| Crystal | Space group | System | Functional | Result |
|---|---|---|---|---|
| K2Li2ZrSe4 | C2/m | - | r²SCAN | lowest zone-centre optic mode frequency (negative when imaginary) 61.72 1/cm |
| HHgCl3 | P-1 | - | r2SCAN+D3(BJ) | lowest zone-centre optic mode frequency (negative when imaginary) 19.45 1/cm |
| In2Al3As3Bi2 | Imm2 | - | PET-OMat-S (machine-learned potential) | lowest zone-centre optic mode frequency (negative when imaginary) 28.63 1/cm; κl,avg (300 K) 4.070 W m⁻¹ K⁻¹; average lattice thermal conductivity of the isotopically pure crystal at 300 K 4.071 W m⁻¹ K⁻¹ |
| Hf3CN2 | Immm | in the unit cell of Hf3BN2 | r²SCAN | lowest zone-centre optic mode frequency (negative when imaginary) 122.6 1/cm |
| Ba2BiSbO6 | C2/m | +1% uniaxial strain along [100] | r²SCAN | lowest zone-centre optic mode frequency (negative when imaginary) 13.65 1/cm; average ε∞ 4.908; mean long-wavelength refractive index 2.215 |
| Sn6SiO8 | F-43m | - | r²SCAN | lowest zone-centre optic mode frequency (negative when imaginary) -88.94 1/cm; average ε∞ 5.019; birefringence Δn (ne − no) 0.000 |
| MgTlO6Cl | P312 | - | MACE-MPA-0 (machine-learned potential) | lowest zone-centre optic mode frequency (negative when imaginary) 75.01 1/cm |
| Be6S5O | P31m | +1.6% biaxial strain in the (0001) plane | r2SCAN+D3(BJ) | lowest zone-centre optic mode frequency (negative when imaginary) 182.6 1/cm; average ε∞ 4.858; mean long-wavelength refractive index 2.204; birefringence Δn (ne − no) 0.014 |
| BaMgBiH | P3m1 | - | MACE-MPA-0 (machine-learned potential) | lowest zone-centre optic mode frequency (negative when imaginary) 74.36 1/cm |
| BaCaAuAs | F-43m | - | r²SCAN | lowest zone-centre optic mode frequency (negative when imaginary) 62.52 1/cm; κl,avg (300 K) 0.628 W m⁻¹ K⁻¹ |
| rock-salt calcium oxide | - | +2% biaxial strain in (110), no Poisson relaxation | rigid-ion Morse (force field) | lowest zone-centre optic mode frequency (negative when imaginary) 329.4 1/cm |
| TiZrW2N4 | Amm2 | - | GGA-PBEsol | lowest zone-centre optic mode frequency (negative when imaginary) 177.8 1/cm |